Relaxed structures from a DFT study of P on N's site at the perfect basal screw dislocation in GaN (P63mc)

They can include metastable forms and reference structures, such as a clean host or a free molecule. Learned potentials proposed many of the starting structures, and made any amorphous part.

The defect in the dipole's cell (Ga288N287P), relaxed in r2SCAN:
576
Lattice="16.6421 -15.5336 1.5917 16.5744 15.5336 -1.592 0 0 12.7345" pbc="T T T"
N 23.266 7.445 -0.688
Ga 10.367 8.083 -0.626
N 12.208 7.452 -0.474
Ga 21.43 8.093 -0.517
N 21.431 10.045 -0.497
Ga 12.214 10.666 -0.487
N 21.43 4.881 -0.406
Ga 12.219 5.502 -0.416
N 17.738 7.459 -0.408
Ga 15.898 8.091 -0.399
N 15.9 10.04 -0.402
Ga 17.737 10.678 -0.398
N 15.904 4.869 -0.313
Ga 17.74 5.51 -0.324
N 17.734 12.627 -0.322
Ga 15.897 13.261 -0.297
N 12.201 2.274 -0.179
Ga 21.405 2.932 -0.246
N 17.725 2.291 -0.134
Ga 15.891 2.921 -0.145
N 15.934 -0.289 0.146
Ga 17.762 0.35 0.12
N 21.452 -0.312 0.206
Ga 12.234 0.333 0.186
N 3.86 2.273 0.208
Ga 29.742 2.906 0.197
N 17.769 -2.893 0.322
Ga 15.936 -2.23 0.321
Ga 23.258 0.354 0.278
N 12.23 -2.909 0.399
Ga 21.475 -2.263 0.425
N 10.425 -0.317 0.379
N 26 2.246 0.352
Ga 12.191 -4.859 0.521
Ga 10.4 -2.26 0.536
N 23.309 -2.891 0.631
Ga 7.608 2.905 0.562
N 7.614 4.854 0.612
Ga 26.049 5.489 0.63
N 10.368 -5.501 0.666
Ga 23.33 -4.846 0.663
N 27.017 -5.499 0.94
Ga 6.693 -4.847 0.936
Ga 24.196 8.085 0.884
N 6.686 -2.892 0.964
Ga 24.218 2.904 1.032
N 24.219 4.853 0.982
Ga 9.444 5.492 0.965
N 9.434 7.443 0.952
Ga 27.025 -2.27 1.06
N 20.499 7.463 1.089
Ga 13.136 8.087 1.125
N 13.141 10.034 1.109
Ga 20.499 10.679 1.111
N 28.856 -2.921 1.204
Ga 4.851 -2.271 1.174
N 27.039 -0.326 1.215
N 9.39 2.252 1.246
N 13.147 4.866 1.2
Ga 20.501 5.516 1.187
N 14.976 7.455 1.193
Ga 18.66 8.096 1.176
N 18.661 10.045 1.185
Ga 14.977 10.673 1.191
Ga 6.642 0.352 1.317
N 18.665 4.879 1.275
Ga 14.982 5.506 1.265
N 14.976 12.622 1.278
Ga 18.657 13.265 1.276
N 4.837 -0.32 1.391
Ga 28.849 0.314 1.413
N 20.469 2.279 1.385
Ga 13.133 2.921 1.402
Ga 18.648 2.931 1.436
N 32.538 -0.324 1.458
Ga 1.148 0.325 1.481
N 14.965 2.283 1.464
N 14.999 -13.275 1.73
N 18.689 -0.311 1.733
Ga 14.996 0.338 1.716
Ga 20.513 0.344 1.748
Ga 18.68 -12.613 1.754
N 13.174 -0.313 1.788
N 28.811 2.258 1.779
Ga 4.793 2.927 1.84
N 18.699 -10.662 1.914
Ga 15.014 -10.036 1.925
N 15.003 -2.899 1.914
Ga 18.696 -2.263 1.91
Ga 26.985 2.905 1.945
N 13.179 -10.681 1.988
Ga 20.535 -10.02 1.999
N 15.003 -8.087 1.998
Ga 18.694 -7.435 2.006
N 18.703 -5.484 1.999
Ga 14.999 -4.851 2.035
N 20.535 -2.899 2.011
Ga 13.164 -2.262 1.958
N 24.299 -0.31 2.021
Ga 9.44 0.325 1.962
N 6.588 2.243 2.024
N 20.534 -8.071 2.095
Ga 13.163 -7.449 2.064
N 13.158 -5.496 2.085
Ga 20.545 -4.853 2.074
N 9.457 -8.093 2.236
N 9.453 -2.903 2.168
Ga 24.255 -2.254 2.233
N 26.994 4.848 2.18
Ga 6.663 5.491 2.192
Ga 24.24 -7.448 2.303
N 24.255 -5.494 2.274
Ga 9.449 -4.854 2.264
N 7.618 -5.493 2.51
Ga 26.089 -4.857 2.52
Ga 7.632 -2.253 2.546
N 23.263 7.443 2.496
N 26.076 -2.906 2.611
N 10.389 4.853 2.597
Ga 23.269 5.49 2.584
Ga 10.369 8.084 2.557
N 12.209 7.452 2.709
Ga 21.428 8.093 2.667
N 21.425 10.045 2.687
Ga 12.217 10.667 2.696
N 3.919 -2.902 2.764
Ga 29.781 -2.275 2.821
N 7.683 -0.309 2.759
Ga 26.055 0.319 2.816
N 23.198 2.243 2.751
Ga 10.376 2.911 2.834
N 21.428 4.879 2.777
Ga 12.22 5.504 2.768
N 17.738 7.461 2.776
Ga 15.898 8.092 2.785
N 15.9 10.041 2.782
Ga 17.738 10.679 2.786
Ga 21.403 2.929 2.937
N 15.906 4.871 2.871
Ga 17.741 5.513 2.86
N 17.735 12.629 2.861
Ga 15.896 13.262 2.886
N 2.078 -0.319 3.046
N 29.784 -0.328 2.989
Ga 3.9 0.339 3.031
N 12.202 2.268 3.002
N 17.724 2.281 3.047
Ga 15.893 2.923 3.039
Ga 31.608 0.316 3.065
N 17.757 -13.262 3.322
Ga 15.925 -12.623 3.332
N 15.928 -0.307 3.321
Ga 17.759 0.335 3.297
N 21.449 -0.317 3.387
Ga 12.236 0.324 3.365
N 3.86 2.274 3.391
Ga 29.742 2.907 3.38
N 15.939 -10.674 3.501
Ga 17.774 -10.025 3.511
N 17.768 -2.899 3.508
Ga 15.93 -2.255 3.483
Ga 23.255 0.352 3.459
N 25.999 2.247 3.534
N 21.464 -10.656 3.592
Ga 12.251 -10.036 3.604
N 17.772 -8.074 3.594
Ga 15.929 -7.447 3.586
N 15.94 -5.497 3.588
Ga 17.777 -4.852 3.583
N 12.236 -2.913 3.574
Ga 21.467 -2.269 3.603
N 10.426 -0.319 3.561
N 12.233 -8.086 3.661
Ga 21.466 -7.44 3.702
N 21.476 -5.488 3.68
Ga 12.225 -4.862 3.674
Ga 10.404 -2.263 3.716
Ga 7.609 2.905 3.744
Ga 10.392 -7.451 3.812
N 10.388 -5.498 3.837
Ga 23.315 -4.848 3.839
N 23.303 -2.892 3.812
N 7.615 4.854 3.793
Ga 26.048 5.489 3.811
N 23.303 -8.089 3.872
N 27.022 -5.5 4.122
Ga 6.685 -4.846 4.119
N 6.683 -2.892 4.147
Ga 9.444 5.492 4.148
N 9.435 7.443 4.134
Ga 24.195 8.085 4.065
Ga 27.026 -2.269 4.243
Ga 24.217 2.904 4.215
N 24.218 4.853 4.165
N 20.499 7.463 4.274
Ga 13.136 8.087 4.308
N 13.141 10.034 4.294
Ga 20.5 10.679 4.296
N 28.858 -2.92 4.387
Ga 4.848 -2.27 4.357
N 27.039 -0.326 4.398
N 9.391 2.251 4.428
N 13.147 4.864 4.383
Ga 14.982 5.506 4.449
Ga 20.501 5.515 4.37
N 14.976 7.455 4.377
Ga 18.66 8.096 4.361
N 18.661 10.045 4.37
Ga 14.978 10.673 4.376
Ga 6.641 0.352 4.5
N 18.664 4.877 4.457
N 14.976 12.622 4.463
Ga 18.657 13.264 4.462
N 4.836 -0.32 4.573
N 32.536 -0.323 4.64
Ga 28.849 0.312 4.595
N 14.967 2.28 4.645
N 20.47 2.278 4.568
Ga 13.133 2.919 4.583
Ga 18.647 2.928 4.616
Ga 1.149 0.32 4.663
N 15 -13.272 4.906
Ga 18.679 -12.613 4.936
N 18.688 -0.312 4.913
Ga 14.997 0.335 4.892
Ga 20.513 0.343 4.929
N 13.173 -0.314 4.971
N 28.808 2.254 4.959
Ga 4.794 2.925 5.022
N 18.698 -10.662 5.096
Ga 15.014 -10.036 5.103
Ga 14.999 -4.851 5.139
N 15.003 -2.899 5.083
Ga 13.163 -2.263 5.136
Ga 18.696 -2.263 5.09
Ga 9.44 0.324 5.143
Ga 26.984 2.905 5.127
N 13.178 -10.68 5.171
Ga 20.534 -10.02 5.183
N 15.004 -8.087 5.174
Ga 13.163 -7.448 5.244
Ga 18.693 -7.435 5.196
N 18.703 -5.484 5.185
N 20.534 -2.899 5.195
N 24.299 -0.31 5.202
N 6.59 2.243 5.207
N 20.534 -8.071 5.279
N 13.158 -5.495 5.253
Ga 20.545 -4.853 5.254
N 9.451 -2.903 5.346
N 9.456 -8.093 5.416
N 24.259 -5.494 5.445
Ga 9.444 -4.854 5.433
Ga 24.257 -2.254 5.412
N 26.991 4.848 5.362
Ga 6.666 5.489 5.375
Ga 24.241 -7.448 5.483
N 7.614 -5.494 5.686
Ga 26.092 -4.857 5.699
Ga 7.63 -2.253 5.728
N 23.267 7.444 5.68
Ga 10.368 8.083 5.74
N 26.078 -2.907 5.793
N 10.388 4.854 5.78
Ga 23.271 5.491 5.767
N 3.92 -2.903 5.949
N 7.682 -0.31 5.941
N 23.199 2.245 5.934
N 12.209 7.451 5.893
Ga 21.43 8.092 5.851
N 21.43 10.045 5.871
Ga 12.215 10.667 5.879
Ga 29.781 -2.276 6.005
Ga 26.056 0.318 5.999
Ga 10.375 2.912 6.017
N 21.429 4.879 5.96
Ga 12.22 5.502 5.951
Ga 17.74 5.51 6.044
N 17.738 7.459 5.96
Ga 15.898 8.091 5.969
N 15.9 10.04 5.966
Ga 17.738 10.678 5.971
N 17.734 12.628 6.045
Ga 21.404 2.93 6.119
N 15.905 4.868 6.054
Ga 15.896 13.262 6.07
N 2.078 -0.32 6.232
N 29.784 -0.328 6.173
Ga 3.902 0.334 6.215
Ga 31.608 0.314 6.25
N 12.202 2.271 6.184
N 17.726 2.286 6.23
Ga 15.892 2.92 6.224
N 17.76 -13.271 6.502
Ga 15.929 -12.636 6.509
N 15.932 -0.294 6.497
Ga 12.233 0.329 6.545
Ga 17.761 0.344 6.475
Ga 15.935 -2.235 6.645
N 21.451 -0.314 6.569
Ga 23.258 0.354 6.642
N 3.865 2.267 6.574
Ga 29.734 2.893 6.563
N 15.945 -10.693 6.67
Ga 17.773 -10.028 6.695
N 15.928 -5.492 6.702
N 17.768 -2.893 6.694
N 10.423 -0.318 6.743
N 26.001 2.246 6.718
N 21.467 -10.658 6.773
Ga 12.247 -10.039 6.785
N 12.23 -8.088 6.84
N 17.768 -8.073 6.784
Ga 15.923 -7.447 6.77
N 21.506 -5.491 6.843
Ga 12.187 -4.86 6.827
Ga 17.773 -4.848 6.77
N 12.229 -2.909 6.751
Ga 21.476 -2.264 6.781
Ga 21.474 -7.443 6.882
Ga 10.398 -2.261 6.895
Ga 7.609 2.904 6.928
Ga 10.39 -7.453 6.992
N 10.365 -5.501 7.007
Ga 23.334 -4.846 7.013
N 23.31 -2.891 6.993
N 7.614 4.853 6.978
Ga 26.05 5.49 6.996
N 23.31 -8.091 7.053
N 27.019 -5.499 7.305
Ga 6.693 -4.848 7.304
N 6.687 -2.893 7.331
N 24.22 4.854 7.349
Ga 9.444 5.492 7.331
N 9.434 7.444 7.318
Ga 24.2 8.086 7.251
Ga 27.025 -2.271 7.426
Ga 24.218 2.905 7.398
Ga 4.851 -2.273 7.542
N 20.5 7.463 7.457
Ga 13.136 8.086 7.492
Ga 18.661 8.095 7.544
N 13.14 10.034 7.477
Ga 20.502 10.678 7.48
N 28.857 -2.921 7.571
N 27.037 -0.329 7.582
N 9.391 2.252 7.612
N 13.147 4.862 7.566
N 18.665 4.876 7.642
Ga 14.982 5.505 7.633
Ga 20.501 5.515 7.554
N 14.976 7.454 7.56
N 18.662 10.045 7.553
Ga 14.977 10.673 7.559
N 14.976 12.621 7.646
Ga 18.658 13.263 7.645
Ga 6.642 0.35 7.684
N 4.837 -0.323 7.758
N 32.536 -0.323 7.825
Ga 1.149 0.32 7.849
Ga 28.848 0.306 7.781
N 14.968 2.274 7.83
N 20.472 2.283 7.752
Ga 13.135 2.916 7.767
Ga 18.647 2.926 7.802
N 15 -13.271 8.091
Ga 18.684 -12.629 8.113
N 18.693 -0.293 8.091
Ga 14.999 0.323 8.082
Ga 20.518 0.351 8.112
N 28.807 2.247 8.147
Ga 14.89 -4.771 8.167
N 14.982 -2.839 8.234
N 13.163 -0.297 8.154
Ga 4.794 2.923 8.207
N 18.709 -10.684 8.266
Ga 15 -10.093 8.264
N 14.983 -8.162 8.322
N 18.776 -5.486 8.334
Ga 13.142 -2.238 8.316
Ga 18.715 -2.235 8.258
Ga 9.441 0.323 8.328
Ga 26.985 2.905 8.312
N 13.162 -10.7 8.353
Ga 20.54 -10.023 8.364
Ga 13.168 -7.451 8.421
Ga 18.702 -7.442 8.383
N 13.102 -5.497 8.399
Ga 20.6 -4.849 8.415
N 20.549 -2.894 8.373
N 24.298 -0.31 8.387
N 6.59 2.242 8.391
N 20.545 -8.075 8.46
N 9.458 -2.904 8.532
N 26.994 4.85 8.547
N 9.463 -8.091 8.602
N 24.255 -5.493 8.633
Ga 9.462 -4.856 8.624
Ga 24.256 -2.254 8.597
Ga 6.665 5.489 8.559
Ga 24.241 -7.448 8.667
N 7.626 -5.493 8.874
Ga 26.09 -4.857 8.884
Ga 7.635 -2.255 8.913
N 23.267 7.445 8.863
Ga 10.368 8.083 8.924
N 26.077 -2.908 8.977
N 10.387 4.855 8.964
Ga 23.272 5.492 8.951
Ga 21.43 8.092 9.034
N 3.92 -2.904 9.133
N 7.684 -0.311 9.125
N 23.2 2.245 9.118
N 21.43 4.882 9.144
Ga 12.22 5.501 9.135
N 12.208 7.451 9.077
N 17.738 7.46 9.143
N 15.9 10.04 9.149
N 21.432 10.044 9.055
Ga 12.214 10.666 9.063
Ga 29.78 -2.277 9.19
Ga 26.056 0.318 9.183
Ga 10.374 2.914 9.201
N 15.905 4.867 9.238
Ga 17.74 5.511 9.227
Ga 15.898 8.091 9.152
Ga 17.738 10.678 9.154
N 17.735 12.628 9.229
Ga 21.406 2.933 9.304
Ga 15.896 13.26 9.254
N 2.078 -0.321 9.416
N 29.784 -0.33 9.358
Ga 3.903 0.333 9.399
Ga 31.608 0.313 9.435
N 12.2 2.276 9.37
N 17.724 2.277 9.415
Ga 15.892 2.918 9.406
N 17.761 -13.267 9.69
Ga 15.926 -12.636 9.701
N 15.929 -0.327 9.69
Ga 12.23 0.336 9.733
Ga 17.756 0.328 9.665
Ga 29.734 2.891 9.748
N 21.45 -0.312 9.755
Ga 23.257 0.354 9.827
N 3.866 2.266 9.76
N 15.939 -10.683 9.868
Ga 17.805 -10.088 9.878
N 12.244 -2.909 9.942
N 17.82 -2.833 9.874
Ga 15.93 -2.293 9.85
N 10.425 -0.321 9.928
N 26.001 2.247 9.902
N 21.465 -10.661 9.959
Ga 12.253 -10.039 9.971
N 17.82 -8.157 9.962
N 12.244 -8.083 10.028
Ga 15.931 -7.715 9.952
P 15.939 -5.505 9.959
N 21.493 -5.486 10.048
Ga 12.241 -4.86 10.039
Ga 18.013 -4.763 9.954
Ga 21.473 -2.263 9.97
Ga 21.473 -7.442 10.069
Ga 10.406 -2.266 10.083
Ga 7.608 2.904 10.112
N 23.309 -8.09 10.239
Ga 10.401 -7.448 10.179
N 10.397 -5.495 10.202
Ga 23.329 -4.846 10.205
N 23.308 -2.89 10.179
N 7.614 4.853 10.162
Ga 26.051 5.49 10.179
Ga 24.2 8.087 10.433
N 27.018 -5.5 10.49
Ga 6.695 -4.848 10.487
N 6.687 -2.893 10.514
N 24.22 4.854 10.533
Ga 9.443 5.492 10.516
N 9.434 7.444 10.502
Ga 27.024 -2.271 10.61
Ga 24.219 2.905 10.582
N 20.5 7.463 10.64
Ga 4.852 -2.273 10.726
Ga 20.501 5.515 10.737
N 14.976 7.455 10.744
Ga 13.135 8.086 10.675
Ga 18.66 8.095 10.728
N 13.14 10.034 10.661
N 18.662 10.045 10.737
Ga 14.976 10.672 10.743
Ga 20.502 10.678 10.663
N 28.856 -2.921 10.755
N 27.038 -0.328 10.766
N 9.391 2.251 10.796
N 13.147 4.863 10.751
N 18.664 4.876 10.824
Ga 14.982 5.505 10.816
N 14.975 12.621 10.83
Ga 18.658 13.263 10.829
N 4.837 -0.323 10.943
Ga 6.642 0.35 10.868
N 20.473 2.285 10.935
N 32.536 -0.325 11.01
Ga 1.149 0.316 11.035
Ga 28.848 0.309 10.966
N 14.968 2.273 11.012
Ga 13.135 2.917 10.952
Ga 18.647 2.926 10.984
N 15 -13.273 11.28
Ga 18.685 -12.633 11.312
N 13.164 -0.296 11.339
N 18.694 -0.287 11.292
Ga 15.001 0.323 11.261
Ga 20.519 0.353 11.299
N 28.808 2.251 11.335
Ga 4.795 2.924 11.392
N 13.161 -10.702 11.541
N 18.71 -10.689 11.479
Ga 14.999 -10.097 11.5
N 14.98 -2.84 11.5
Ga 13.143 -2.236 11.513
Ga 18.714 -2.228 11.478
Ga 9.441 0.323 11.511
Ga 26.985 2.904 11.497
Ga 20.54 -10.026 11.552
N 14.983 -8.164 11.585
N 20.545 -8.077 11.648
Ga 13.167 -7.454 11.62
Ga 18.704 -7.443 11.555
N 18.779 -5.487 11.587
Ga 20.598 -4.848 11.648
N 20.547 -2.892 11.567
N 24.298 -0.31 11.572
N 6.59 2.241 11.576
N 13.099 -5.498 11.672
Ga 14.887 -4.767 11.745
N 9.458 -2.904 11.717
N 26.991 4.847 11.732
Ga 6.666 5.489 11.744
N 9.463 -8.09 11.784
N 24.253 -5.492 11.821
Ga 9.463 -4.856 11.807
Ga 24.255 -2.254 11.782
Ga 24.24 -7.448 11.853
N 7.626 -5.492 12.056
Ga 26.089 -4.857 12.069
Ga 7.635 -2.255 12.096
N 10.388 4.854 12.148
Ga 23.271 5.491 12.135
N 26.076 -2.907 12.162
N 3.92 -2.904 12.317
N 7.684 -0.312 12.309
N 23.199 2.245 12.302
Ga 29.78 -2.277 12.374
Ga 26.056 0.318 12.367
Ga 10.375 2.913 12.385
N 29.784 -0.33 12.542
N 2.079 -0.322 12.601
Ga 3.9 0.338 12.583
Ga 31.607 0.313 12.62
N 17.76 -13.276 12.878
Ga 15.93 -12.641 12.891
N 15.946 -10.697 13.067
N 21.467 -10.659 13.146
Ga 17.774 -10.03 13.061
N 17.769 -8.074 13.139
Ga 15.923 -7.447 13.136
Ga 17.773 -4.848 13.129
Ga 12.247 -10.039 13.158
N 12.231 -8.089 13.217
N 15.928 -5.492 13.21
Ga 21.473 -7.444 13.255
N 21.502 -5.491 13.25
N 23.309 -8.092 13.424
Ga 10.391 -7.454 13.366
